Computed values

crystal, symmetry, case, functional, remark, result
trigonal Hf3PtSe8, P-3m1, -4.5% isotropic strain within the (0001) plane, optB86b-vdW, -, average DOS within approximately ±0.4 eV of the Fermi level 0.186 states/eV per atom
Pb2HgO2Cl2, C2/m, +1.2% biaxial strain in the (010) plane, HSE06 hybrid DFT, -, strong optical absorption onset E_onset at 10 μm⁻¹ 4.073 eV; reflectance at 589 nm 15.02 %; n at 589 nm 2.265; optical constant k at λ = 589 nm 0.000; n at 193 nm 2.233; optical constant k at λ = 193 nm 1.296
rhombohedral CdO6Si2Sn, R-3, -, HSE06 hybrid DFT, -, calculated VBM–CBM gap 2.32 eV
tetragonal CrIr6Ta, P4/mmm, -, GGA-PBEsol, doubtful, n at 589 nm 4.427